First-principles data

* yttrium orthoscandate (P3m1): r²SCAN+rVV10 theoretical band gap 4.14 eV; vs lab value: YScO3 (phase not stated): band gap 5.8 eV (film, co-sputtered on Ge)
* Pt2Ni2GeSi3 (Pm): PET-OMat-S (machine-learned potential) volume 14.2 Å³ per atom
* CuGaSn (I4mm): DFT (PBEsol) formation energy 0.07 eV per atom
* SrMgCr4O8 (Imm2): PBE+U largest spin moment on one atom 2.970 μB
* ordered Ga0.8Al0.2P0.2As0.8 (Cm), (001)-plane biaxial strain: +2.25%, cell clamped out of plane: DFT (PBE) hole mass (harmonic mean over directions) 0.125 m_e
* TiCoPt3Si10 (R3m): DFT (PBE) density of states within about 0.4 eV of the Fermi level 0.306 states/eV per atom
* BaSc2ZrS4 (C2/m): MACE-MPA-0 (machine-learned potential) formation energy -1.72 eV per atom
* ordered WS1.5Se0.5 (P3m1), uniaxially strained by +3% along [11-20], zero transverse strain: DFT-LDA energy relative to the unstrained cell 11.44 meV/atom, uniaxial stress, positive in tension 6.619 GPa
* YLaTaNbO8 (P2): DFT (PBEsol) formation energy -3.31 eV per atom
* ordered In0.5Al0.5As0.5Sb0.5 (P3m1), ε_biax = +1.5% in the (10-10) plane: HSE06 hybrid DFT (remark: doubtful: the step to a band edge, which was taken from another method's bands, may not hold here) theoretical band gap 0.42 eV
* ZrS2, sheet, +2% biaxial strain in its plane: DFT (PBE) ionization energy 6.58 eV
* Ni3Pd (P-6m2): DFT (PBEsol) formation energy 0.11 eV per atom
* wurtzite mercury(II) telluride, relaxed from Cmc2_1: DFT (PBEsol) density 7.867 g/cm³, mean distance to the nearest neighbour 2.821 Å, lattice constant a 4.602 Å, lattice constant c 7.553 Å, shortest distance from Hg to another atom 2.821 Å; vs lab value: HgTe (F-43m): density 8.17 g/cm³
* CoFe (Imma), +0.8% biaxial strain in the (001) plane: DFT (PBEsol) density of states within about 0.2 eV of the Fermi level 0.716 states/eV per atom, mean Fermi velocity 3.707 10⁵ m/s, spin polarisation near the Fermi level -59.16 %, largest spin moment on one atom 2.606 μB, energy relative to the unstrained cell 1.825 meV/atom, mean in-plane stress, positive in tension 3.417 GPa; vs lab value: unstrained Fe0.5Co0.5 (alloy): ordered moment 2.9 μB (for Fe, neutron diffraction)
* TaNb2N3 (R32), ε_biax = -2% in the (0001) plane: DFT (PBEsol) theoretical band gap 0.00 eV
* Ga2InP2Sb (P3m1): DFT (PBE) lowest optical phonon at the zone centre (negative if imaginary) 44.02 cm⁻¹
* InVP2Cl2 (Pm), ε_biax = +1% in the (100) plane: rev-vdW-DF2 magnetic moment 0.33 μB per atom
* sodium hexafluorophosphate (Fm-3m): PBE0@PBE theoretical band gap 10.49 eV
* WGe2SiO8 (Imm2), at 4 GPa: r2SCAN meta-GGA density of states within about 0.4 eV of the Fermi level 0.162 states/eV per atom
* YScInN3 (P3m1), ε_biax = -2.4% in the (11-20) plane: DFT (PBEsol) volume 12.2 Å³ per atom
* ordered BiSbSe1.5Te1.5 (R3m), ε_biax = -2% in the (0001) plane: PBE+D3(BJ) (remark: doubtful: the gap is so narrow that the bands may be inverted) hole mass (harmonic mean over directions) 0.241 m_e
* CuSbOSe (R3m), at 4 GPa: GLLB-SC theoretical smallest direct gap 1.806 eV
* ordered GeS0.25Se0.25Te0.5, free-standing 2D crystal, biaxial strain ε_∥ = +1.6%: HSE06@PBE electron affinity 3.54 eV
* ordered AlAs0.5Sb0.5 (P-4m2): PET-MAD-S 1.6 (machine-learned potential) bulk modulus 58 GPa